Computed values

| compound | space group | case | functional | G (small strain) [GPa] |
|---|---|---|---|---|
| Ag | Fm-3m | in shear on (001) along [110], other stresses relaxed | r2SCAN | 42 |